Simulation summary

WSiAs [P4/nmm, no. 129], on the lattice of TaSiAs
functional: PBE
mean nearest-neighbour (NN) spacing: 2.600 Å
average distance from the W site to its 9 nearest neighbors: 2.696 Å

NbTaO₅ [Pmn2₁, no. 31], +3% biaxial strain in the (001) plane, other dimensions held
functional: LDA
remark: doubtful
strain energy per atom: 30.01 meV/atom